Crystal	Space group	System	Theory	Remark	Result
a-InGaZnO4 with 6.9 surface OH sites per nm²	-	band of the bend of OH bonded to Al and In (the lower in wavenumber of 2 such; 2 modes per cell) at the reacting site after the step O-H* + AlMe3 → O-AlMe2* + CH4, A_cell = 1.2 nm²	PBEsol	not checked against measurements; one small patch, and a learned potential made the glass; the product may have lower forms; less sure, as it couples to atoms that were held; rough, from few k-points	integrated IR absorption intensity per cell, summed over both in-plane polarisations 56 km/mol
cubic Y2O3	Ia-3	Bi on Y's site, charge -1, spin 1/2, on the Y site with 6 O at a mean 2.28 Å, about C3 symmetry, nucleus: Y with 6 O at 2.24 to 2.34 Å, 3.74 Å from the atom with the most spin, mean of 3 alike	r²SCAN on HSE06 geometries	this charge is never the stable one	net unpaired spin inside the atomic Voronoi polyhedron 0.027 electrons
alpha-quartz SiO2	P3221	Ga on Si's site next to interstitial H, in its lowest form at each charge	DD-r²SCAN	the pair may not be bound; not checked against measurements	(0/2-) level relative to the valence band maximum 8.36 eV; pressure dependence of the (0/-2) level above E_V, d(E_T − E_V)/dP 34 meV/GPa; pressure coefficient of the (0/-2) transition level relative to the conduction band, as depth below the CBM 95 meV/GPa
pristine AlN(10-10)	-	N atom (in H7NSi3; bonded to 3 Si) of reacted trisilylamine (split into H7NSi3 (on N) and 2 × H (on Al)), adsorbate coverage of 1.08 per nm²	r²SCAN+rVV10	other products may be lower	d_min(N–Si) 1.72 Å; longest N-Si bond distance 1.76 Å; z − z(top heavy atom of the adsorbate-free surface) 2.5 Å
gas-phase dissociation Se(tBu)2 → Se(tBu) + tBu	-	-	ωB97M-V//ωB97X-D3(BJ)	not checked against measurements	bond dissociation energy at 0 K 2.33 eV
TaN (32-53) twin boundary (WC type)	-	-	r²SCAN + Landauer transport	this method missed its lab check on pure metals' clean boundaries; a lower structure may exist; sensitive to the cell, as the crystal has few channels	RA product 44.9 fΩ m²; ⟨R⟩, average electron reflection probability 59.1 %; Landauer–Büttiker conductance per unit area 0.01319 ×10¹⁵ S/m²
luzonite-type AlGa3As4	-	Cl_As, ordered phase of the alloy	r²SCAN with HSE06 band edges	-	q_max (stable charge states) 2 e; lowest thermodynamically stable charge state 0.00 e
gaseous SnCl4(thf)	-	name: tetrachloro(tetrahydrofuran)tin	G0W0@ωB97X-D3(BJ)//ωB97X-D3(BJ)	not checked against measurements	binding energy of occupied level 20 counted down from the HOMO, degenerate levels counted once 24.7 eV; binding energy of occupied level 21 counted down from the HOMO, degenerate levels counted once 24.9 eV; binding energy of occupied level 22 counted down from the HOMO, degenerate levels counted once 25.6 eV; binding energy of occupied level 23 counted down from the HOMO, degenerate levels counted once 25.9 eV; binding energy of occupied level 24 counted down from the HOMO, degenerate levels counted once 33.0 eV
gas-phase ligand exchange between ScBr3 and SiH2Cl2 to form ScHBr2 and SiHBrCl2	-	-	transition-state theory with Eckart tunneling on r²SCAN-D4//ωB97X-D3(BJ)	not checked against measurements; in ωB97M-V at 300 °C it's limited by the products' separation, so only an upper bound	log₁₀ of the second-order rate constant (cm³ molecule⁻¹ s⁻¹) in the infinite-pressure limit at 100 °C -28.3; log₁₀ of the second-order rate constant (cm³ molecule⁻¹ s⁻¹) in the infinite-pressure limit at 200 °C -24.0; log₁₀ of the second-order rate constant (cm³ molecule⁻¹ s⁻¹) in the infinite-pressure limit at 300 °C -21.1; log₁₀ of the second-order rate constant (cm³ molecule⁻¹ s⁻¹) in the infinite-pressure limit at 400 °C -19.2
Si(100)-(2×1) bearing one H and one OH per dimer, with the OH groups lined up along one side of the row	-	etch step (*Si)2(*SiH)Si(OH) + HBr(g) → (*Si)2(*SiH)SiBr + H2O(g) (HBr replacing OH), A = 1.18 nm² per surface cell	RPBE//r²SCAN+rVV10	r2SCAN+rVV10 missed its lab check on barriers; a higher saddle may lie on the way; the saddle covers only a later part of the step; the surface is metastable, as it has a lower form	barrier height measured from the adsorbed state 0.67 eV
wurtzite zinc oxide	P6_3mc	In_Zn-N_O pair, charge +1, spin 1/2, about C1 symmetry, nucleus: N with 3 Zn at 1.98 to 2.12 Å and 1 In at 2.07 Å, part of the defect and with the most spin	HSE06	-	nitrogen-14 hyperfine interaction tensor eigenvalue closest to zero -13.1 MHz; intermediate-magnitude principal value of the ¹⁴N hyperfine tensor -13.8 MHz; A(¹⁴N) principal value (largest in magnitude) 83.0 MHz; core spin-polarisation contribution to the ¹⁴N Fermi contact term -33.2 MHz
alpha-alumina	R-3c	C_O-Si_Al pair, charge 0, spin 1/2, about C1 symmetry, nucleus: O with 4 Al at 1.85 to 1.97 Å, 2.74 Å from the atom with the most spin	DD-PBE0 on HSE06 geometries	-	a_iso(¹⁷O) -25.0 MHz; anisotropic part b of the ¹⁷O hyperfine interaction (A∥ = a_iso + 2b) -5.12 MHz; ¹⁷O quadrupole coupling constant 2.32 MHz; net unpaired spin inside the atomic Voronoi polyhedron 0.035 electrons